Simulation summary

| formula | symmetry | case | measured | theory | remark | result |
|---|---|---|---|---|---|---|
| HfAuCu | P4/nmm, #129 | - | - | r2SCAN | - | density of states N(E) averaged over approximately EF ± 0.2 eV 0.458 states/eV per atom; direction-averaged ωp 2.973 eV; ħω_p,ab 3.268 eV; Drude plasma frequency for light polarized along c 2.268 eV; ρ0λ averaged over transport directions 22.42 10⁻¹⁶ Ω m²; basal-plane ρλ 18.48 10⁻¹⁶ Ω m² |
| B1 scandium monoselenide | - | biaxial ε∥ = +1%, (001) plane | - | WC | - | density of states N(E) averaged over approximately EF ± 0.2 eV 0.649 states/eV per atom; average Fermi velocity 6.209 10⁵ m/s |
| ScNi₂Ge₂ | I4/mmm, #139 | - | - | LDA | - | density of states N(E) averaged over approximately EF ± 0.2 eV 0.761 states/eV per atom |
| LaAuSi | Pmma, #51 | - | - | PBEsol | - | density of states N(E) averaged over approximately EF ± 0.2 eV 0.622 states/eV per atom; modulus of rigidity (Hill average) 29.61 GPa; isotropic Young's modulus in the Voigt–Reuss–Hill (VRH) scheme 80.05 GPa; direction-averaged ωp 4.035 eV; ρ0λ averaged over transport directions 15.28 10⁻¹⁶ Ω m²; Poisson's ratio (Hill) 0.352 |
| Sr₂ZnAl | R3m, #160 | - | - | r²SCAN+D3(BJ)-ATM+SOC | - | density of states N(E) averaged over approximately EF ± 0.2 eV 0.904 states/eV per atom; average Fermi velocity 3.528 10⁵ m/s |
| TiTaMo₂ | F-43m, #216 | - | - | BEEF-vdW | - | density of states N(E) averaged over approximately EF ± 0.2 eV 1.158 states/eV per atom; average Fermi velocity 4.994 10⁵ m/s; modulus of rigidity (Hill average) 64.93 GPa; isotropic Young's modulus in the Voigt–Reuss–Hill (VRH) scheme 175.8 GPa; elastic constant C11 303.6 GPa; elastic constant C12 148.0 GPa |
| VRuPtPd | Pmmm, #47 | lattice fixed to that of TaRuPtPd | - | HSE06 | - | density of states N(E) averaged over approximately EF ± 0.2 eV 0.686 states/eV per atom; average Fermi velocity 3.920 10⁵ m/s |
| YMgLa2 | Fm-3m | - | - | BLYP | - | density of states N(E) averaged over approximately EF ± 0.2 eV 1.482 states/eV per atom; average Fermi velocity 2.735 10⁵ m/s; elastic constant C11 31.61 GPa; elastic constant C12 31.84 GPa; elastic constant C44 28.34 GPa |
| CaPt₃B | P-6m2, #187 | - | - | r²SCAN+SOC | - | density of states N(E) averaged over approximately EF ± 0.2 eV 0.157 states/eV per atom |
| RuGe₂ | C2/m, #12 | uniaxial strain ∥ [100]: +0.5% | - | r²SCAN+rVV10 | - | density of states N(E) averaged over approximately EF ± 0.2 eV 0.166 states/eV per atom; E_strained − E_unstrained 0.345 meV per atom; applied uniaxial stress (σ > 0 for tension) 1.491 GPa |
| W₂NbC₂Si | Amm2, #38 | - | - | r²SCAN+SOC | - | density of states N(E) averaged over approximately EF ± 0.2 eV 0.396 states/eV per atom |
| MoRu₇ | Fmm2, #42 | - | - | HSE06 | - | density of states N(E) averaged over approximately EF ± 0.2 eV 0.620 states/eV per atom |
| PdAg₃ | Pm-3m, #221 | - | - | r²SCAN+SOC | doubtful | density of states N(E) averaged over approximately EF ± 0.2 eV 0.249 states/eV per atom |
| ordered Ba₀.₅Ca₀.₅ | Cmmm, #65 | lattice fixed to that of BaSr | - | WC | - | density of states N(E) averaged over approximately EF ± 0.2 eV 1.020 states/eV per atom; average Fermi velocity 3.128 10⁵ m/s; direction-averaged ωp 2.483 eV; ρ0λ averaged over transport directions 31.26 10⁻¹⁶ Ω m² |
| Sc₂Ni₂GeSi | P-6m2, #187 | - | - | r2SCAN | doubtful | density of states N(E) averaged over approximately EF ± 0.2 eV 0.444 states/eV per atom |
| Ta₃ZrVN₅ | P3m1, #156 | - | - | PBEsol | - | density of states N(E) averaged over approximately EF ± 0.2 eV 0.235 states/eV per atom; modulus of rigidity (Hill average) 222.3 GPa; isotropic Young's modulus in the Voigt–Reuss–Hill (VRH) scheme 543.3 GPa; elastic constant C11 603.0 GPa; elastic constant C12 191.0 GPa; elastic constant C13 136.6 GPa |
| D022 VPt3 | I4/mmm | +3% biaxial strain in the (100) plane | unstrained VPt3 (phase not stated): ordered moment 1 μB (for V, 1.7 K, atomically ordered) | LDA+SOC | - | density of states N(E) averaged over approximately EF ± 0.2 eV 1.012 states/eV per atom; max. atomic spin moment ms 0.397 μB; maximum on-site orbital magnetic moment (absolute value) 0.042 μB |
| La₂PtPdP₂ | P-6m2, #187 | biaxial ε∥ = +2%, (0001) plane | - | r2SCAN | - | density of states N(E) averaged over approximately EF ± 0.2 eV 0.214 states/eV per atom; E_strained − E_unstrained 12.62 meV per atom; average in-plane stress (tensile positive) 4.506 GPa |
| discandium carbide | I4₁/amd, #141 | - | - | r²SCAN-L | - | density of states N(E) averaged over approximately EF ± 0.2 eV 0.521 states/eV per atom |
| AuGa | P21/m | - | - | HSE06 | - | density of states N(E) averaged over approximately EF ± 0.2 eV 0.245 states/eV per atom; average Fermi velocity 9.825 10⁵ m/s |
| BaLaZn₃In | P3m1, #156 | - | - | PBEsol+SOC | - | density of states N(E) averaged over approximately EF ± 0.2 eV 0.792 states/eV per atom |
| Ta₂Ti₂CN₃ | Pm, #6 | - | - | r2SCAN | - | density of states N(E) averaged over approximately EF ± 0.2 eV 0.365 states/eV per atom; electron spin polarization in an energy window around EF 24.99 %; max. atomic spin moment ms 0.562 μB |
| Au3Cd2 | I4/mmm | - | - | r²SCAN+SOC | - | density of states N(E) averaged over approximately EF ± 0.2 eV 0.260 states/eV per atom |
| Al₃W₂V | P4/mmm, #123 | lattice fixed to that of Ta₃W₂V | - | r²SCAN+SOC | - | density of states N(E) averaged over approximately EF ± 0.2 eV 0.736 states/eV per atom; max. atomic spin moment ms 2.648 μB; maximum on-site orbital magnetic moment (absolute value) 0.028 μB |
| Zr₂S | P-3m1, #164 | - | - | PBEsol | - | density of states N(E) averaged over approximately EF ± 0.2 eV 0.462 states/eV per atom; average Fermi velocity 3.286 10⁵ m/s |
| AuCu₂In | I-4m2, #119 | - | - | LAK | - | density of states N(E) averaged over approximately EF ± 0.2 eV 0.292 states/eV per atom; average Fermi velocity 10.96 10⁵ m/s |
| La2PdSi3 | Pmm2 | - | - | PBEsol | - | density of states N(E) averaged over approximately EF ± 0.2 eV 0.420 states/eV per atom; modulus of rigidity (Hill average) 53.26 GPa; isotropic Young's modulus in the Voigt–Reuss–Hill (VRH) scheme 135.1 GPa; Poisson's ratio (Hill) 0.268; longitudinal sound velocity vl (polycrystalline) 5.253 km/s; transverse sound velocity vt of the polycrystalline aggregate 2.955 km/s |
| L12 MnNi3 | Pm-3m | -2% uniaxial strain along [110] | unstrained MnNi3 (Pm-3m): ordered moment 3.2 μB (for Mn, ordered alloy) | TPSS | - | density of states N(E) averaged over approximately EF ± 0.2 eV 0.849 states/eV per atom; average Fermi velocity 2.968 10⁵ m/s; electron spin polarization in an energy window around EF 4.25 %; max. atomic spin moment ms 3.307 μB |
| Rh₃Sn | Pm-3m, #221 | lattice fixed to that of Ni₃Sn | - | PBEsol | - | density of states N(E) averaged over approximately EF ± 0.2 eV 0.791 states/eV per atom; average Fermi velocity 4.046 10⁵ m/s; direction-averaged ωp 5.899 eV; ρ0λ averaged over transport directions 7.351 10⁻¹⁶ Ω m² |
| GaAl₃N₃As | P3m1, #156 | - | - | r2SCAN | - | density of states N(E) averaged over approximately EF ± 0.2 eV 0.128 states/eV per atom |
| CuZnAs | P6₃mc, #186 | biaxial ε∥ = +0.8%, (11-20) plane | - | LDA | - | density of states N(E) averaged over approximately EF ± 0.2 eV 0.114 states/eV per atom; E_strained − E_unstrained 0.771 meV per atom; average in-plane stress (tensile positive) 0.884 GPa |
| Sc₃GeO | Pm-3m, #221 | - | - | HISS | - | density of states N(E) averaged over approximately EF ± 0.2 eV 0.802 states/eV per atom |